Task: estimate the anisotropic Eliashberg theory in r²SCAN result for L12 ScIn3.
Answer: Tc within anisotropic Migdal-Eliashberg theory at the r2SCAN level 1.2 K

Task: estimate the anisotropic Eliashberg theory in r²SCAN result for Hf4N3 (R-3m, no. 166).
Answer: Tc within anisotropic Migdal-Eliashberg theory at the r2SCAN level 3.4 K